formula, symmetry, case, theory, specific surface energy [J m-2]
BaRhP, P2₁3, (210) facet, r²SCAN, 0.96